Calculated properties

- MoTe₂, antimony replacing tellurium (Sb_Te) in a sheet, 12.5% Sb: HSE06 (remark: doubtful: the k-mesh, or the interpolation on it, may be too coarse) cell spin magnetic moment 0.000 μ_B, largest local magnetic moment (spin contribution) 0.000 μ_B
- CeOS in P3m1, neutral O vacancy (site 2 of 3), 36-atom cell: r2SCAN cell spin magnetic moment 2 μ_B, largest local magnetic moment (spin contribution) 0.456 μ_B
- Mg2AlNbO6 in R3, Au substituting for Mg (site 1 of 2), 25% Au: PBE cell spin magnetic moment 1 μ_B, largest local magnetic moment (spin contribution) 0.466 μ_B
- scheelite SrWO₄ in I4₁/a, nitrogen replacing oxygen (N_O), 6.25% N: r2SCAN cell spin magnetic moment 1 μ_B, largest local magnetic moment (spin contribution) 0.532 μ_B
- α-Si3N4 in P31c, C substituting for N (site 4 of 4), 1 in 16: MS2 cell spin magnetic moment 1 μ_B, largest local magnetic moment (spin contribution) 0.368 μ_B
- TiSi₆C₇ in R3m, boron replacing carbon (B_C) (site 3 of 7), 4.76% B: PBEsol cell spin magnetic moment 1 μ_B, largest local magnetic moment (spin contribution) 0.275 μ_B
- InAl₃O₆ in R3, nitrogen replacing oxygen (N_O) (4-fold site), 16.7% N: r2SCAN cell spin magnetic moment 1 μ_B, largest local magnetic moment (spin contribution) 0.559 μ_B
- SnBi₂Te₄, iodine replacing tellurium (I_Te) (6-fold site) in a sheet, 6.25% I: B3LYP (remark: doubtful) cell spin magnetic moment 0.500 μ_B, largest local magnetic moment (spin contribution) 0.021 μ_B
- BaSrCuO₂Br in R3m, sodium replacing barium (Na_Ba), 1 in 4: PBE (remark: doubtful) cell spin magnetic moment 0.000 μ_B, largest local magnetic moment (spin contribution) 0.000 μ_B
- Sb2S3, Cd substituting for Sb (5-fold site) in a sheet, 12.5% Cd: PBE (remark: doubtful) cell spin magnetic moment 0.227 μ_B, largest local magnetic moment (spin contribution) 0.016 μ_B
- SrHBr in P4/nmm, sulfur replacing bromine (S_Br), 1 in 16: PBE cell spin magnetic moment 1 μ_B, largest local magnetic moment (spin contribution) 0.522 μ_B
- Sc4AlInN6 in C2, Si substituting for N (site 1 of 3), 1 in 24: LDA (remark: doubtful) cell spin magnetic moment 0.082 μ_B, largest local magnetic moment (spin contribution) 0.031 μ_B
- Mg₂CdSe₂S in Cmc2₁, arsenic replacing selenium (As_Se), 25% As: LDA cell spin magnetic moment 0.971 μ_B, largest local magnetic moment (spin contribution) 0.658 μ_B
- W₃MoTe₈ in P-6m2, neutral vacancy on the tungsten sublattice (V_W) (site 2 of 2), 36-atom cell: PBEsol (remark: doubtful) cell spin magnetic moment 0.254 μ_B, largest local magnetic moment (spin contribution) 0.106 μ_B
- MgCdSn₂O₆ in R3, vanadium replacing tin (site 1 of 2), 1 in 8: r²SCAN+D3(BJ) cell spin magnetic moment 1 μ_B, largest local magnetic moment (spin contribution) 0.786 μ_B
- PtPd₂ in P-3m1, nickel replacing palladium (Ni_Pd) (next to 12 Pd), 1 in 16: r²SCAN+rVV10 cell spin magnetic moment 8.523 μ_B, largest local magnetic moment (spin contribution) 1.316 μ_B
- Na3ClI2 in P-3m1, neutral Na interstitial, 24-atom cell: HSE06 (remark: doubtful) cell spin magnetic moment 0.500 μ_B, largest local magnetic moment (spin contribution) 0.017 μ_B
- Si₃GeO₈ in C2, aluminum replacing silicon (Al_Si) (site 1 of 2), 1 in 12: r2SCAN cell spin magnetic moment 1 μ_B, largest local magnetic moment (spin contribution) 0.174 μ_B
- Bi₃Te₂S in P-3m1, boron replacing sulfur (B_S), 25% B: r2SCAN (remark: doubtful) cell spin magnetic moment 0.389 μ_B, largest local magnetic moment (spin contribution) 0.062 μ_B
- Na3SbO4 in P2/c, N substituting for O (5-fold site), 6.25% N: PBE cell spin magnetic moment 1 μ_B, largest local magnetic moment (spin contribution) 0.557 μ_B
- Sr₂NiTeO₆ in I4/m, calcium replacing strontium (Ca_Sr), 1 in 10: r²SCAN+rVV10 (remark: not the ground state) cell spin magnetic moment 10 μ_B, largest local magnetic moment (spin contribution) 1.668 μ_B
- WMoO₆ in P4mm, fluorine replacing oxygen (F_O) (next to 1 Mo), 1 in 24: PBEsol (remark: doubtful) cell spin magnetic moment 0.332 μ_B, largest local magnetic moment (spin contribution) 0.048 μ_B
- fergusonite YNbO₄ in C2/c, nitrogen replacing oxygen (N_O) (3-fold site), 6.25% N: PBE cell spin magnetic moment 1 μ_B, largest local magnetic moment (spin contribution) 0.249 μ_B
- CrTaO4 in Cmmm, Ru substituting for Ta, 1 in 4: PW91 (remark: doubtful) cell spin magnetic moment 9 μ_B, largest local magnetic moment (spin contribution) 2.484 μ_B